Computed values

Task: estimate the LC-ωPBE-D3(BJ)/SMD//B3LYP-D4 result for the Si–H bond of the SiGe model cluster SiH2(GeH3)–H oxidized by aqueous H2O2 in the presence of F⁻ (3 further explicit waters, etchant at 1 mol/L, its parts already together, multistep oxidation) (remark: this method missed its lab check; the change with temperature is unreliable).
Answer: log10(k_Eyring/s⁻¹) per bond at 80 °C with 1 mol/L pre-associated etchant -11.0

Q: What does HSE06-D3(BJ)//r²SCAN+rVV10 with a ωB97M-V cluster correction give for the reaction Si-H* + SiH3(NMe2) → Si-SiH3* + HNMe2 (ligand exchange on a hydrogen-ended surface) on Si(100)-2×1 slab with the dangling bond of every dimer atom saturated by one H (1.18 nm² cell) (remark: not checked against measurements)?
A: The reactant adsorption energy (negative if bound) is -0.46 eV, the reaction energy with reactants and products at infinite separation is 0.11 eV, the reaction energy from isolated reactants to adsorbed products (before desorption) is -0.19 eV and the desorption energy of the gaseous byproduct is 0.30 eV.

Task: estimate the r²SCAN+rVV10 result for the band of the C-C stretch of CH bonded to two C and Rh (mixed with the bend of CH bonded to two C and Rh; skeletal bend at CH bonded to two C and Rh; the 3rd highest in wavenumber of 3 such; one mode per cell) at the reacting site after the step RuCp2 → Ru(C5H5)* + C5H5* on bare Rh(111) (1.0 nm² cell) (remark: such values missed their lab check in r2SCAN+rVV10; the product may have lower forms).
Answer: ν̃_harm 931 cm^-1 and vibrational wavenumber in the harmonic approximation with hydrogen exchanged for deuterium 731 cm^-1

Task: estimate the HSE06 on r²SCAN+rVV10 geometries result for layered hexagonal (held flat) Al0.67Sc0.33N with Y on 16.7% of the cation sites (clamped to the wurtzite phase's (0001) plane at 0% biaxial strain, one quasi-random Al24Sc16Y8N48 cell) (remark: not checked against measurements).
Answer: ΔE vs. wurtzite film 172.3 meV per formula unit

Q: What does r²SCAN on HSE06 geometries give for a complex of substitutional Lu on the Hf site and an O vacancy in baddeleyite-type HfO2 (charge 0, spin 1/2, on the O site with 3 Hf at a mean 2.08 Å, about C1 symmetry, nucleus: O with 3 Hf at 2.10 to 2.26 Å and 1 Lu at 2.27 Å, 4.48 Å from the atom with the most spin) (remark: in a test radical the isotropic part was over 25% off the all-electron value)?
A: The ¹⁷O isotropic hyperfine coupling constant is -12.9 MHz and the anisotropic ¹⁷O hyperfine coupling constant b (A∥ = a + 2b) is -4.03 MHz.

Task: estimate the RPBE//rev-vdW-DF2 result for the reaction Ir(CH3C(O)CHC(CH2)O)(acac)* → Ir(acac)* + CH3C(O)CHC(CH2)O* on Al/Ir-terminated IrAl(110) (acac: acetylacetonate).
Answer: reaction barrier measured from the adsorbed reactant 0.44 eV

Q: What does harmonic transition-state theory on r²SCAN+rVV10//rev-vdW-DF2 give for the reaction Hf(CH3O)(MeCp)2(NH)* → Hf(MeCp)2(NH)* + CH3O* on Hf/N-terminated HfN(100) (remark: the same calculation in rev-vdW-DF2 missed its lab check on barriers; the barrier may be too low, as DFT didn't follow the whole path)?
A: The 200 °C forward rate constant, log10(k/s⁻¹) is -1.2, the 300 °C forward rate constant, log10(k/s⁻¹) is 1.2 and the 400 °C forward rate constant, log10(k/s⁻¹) is 3.0.

Task: estimate the r²SCAN with semicore states result for an O atom (bonded to 3 Ga at 1.84 to 1.91 Å) in amorphous In-Ga-Zn oxide (In:Ga:Zn = 1:2:1) (defect-free, quenched sample 5) (remark: such values missed their lab check; a learned potential made the glass).
Answer: ¹⁷O C_Q 4.31 MHz

Q: What does optB88-vdW//rev-vdW-DF2 give for the surface reaction CCHCH2CHCCHCO_ads → CHCCHCH2CHC_ads + CO_ads over Pt(111) (remark: not checked against measurements)?
A: The ΔE_rxn (species adsorbed separately) is -0.25 eV.

Q: What does rev-vdW-DF2 on r²SCAN+rVV10 geometries give for the reaction Si-O + NH3 → Si-NH2 + H-O of one molecule with one Si-O bond in HfSiO4 (amorphous) (mean over 3 typical bonds) (remark: barely checked against measurements; a learned potential made the glass; probably about 0.2 eV too low, to judge by coupled cluster on molecules; the search is unsure in glasses with a metal; at some sites the attacked bond doesn't fully break; the search may have missed a lower form; at some sites a higher saddle may lie on the way)?
A: The energy of the transition state with respect to the separated reactants (free molecule and glass) is 1.58 eV.

Q: What does RPBE give for A1 (fcc) Ir as an ideal crystal (pulled normal to (112) at 0 K with the lateral lattice held and no shear, in its smallest cell, which allows no slip, tension positive)?
A: The stress along the loading direction at 0% strain is -0.1 GPa, the stress along the loading direction at 3% strain is 16.3 GPa, the stress along the loading direction at 6% strain is 28.4 GPa, the stress along the loading direction at 9% strain is 36.7 GPa, the stress along the loading direction at 12% strain is 41.6 GPa and the stress along the loading direction at 15% strain is 43.9 GPa.

Q: What does DFT (LDA) give for Hf0.5Zr0.5O2 in the tetragonal P42/nmc phase with 12.5% yttrium and 6.25% molybdenum substitution on the cation sublattice (stress-free, one quasi-random Hf13Zr13Y4Mo2O64 cell) (remark: the same calculation in r2SCAN+rVV10 missed its lab check; the tetragonal cell is distorted, and is tetragonal only on average)?
A: The energy referenced to the polar Pca21 structure is -20.9 meV per formula unit.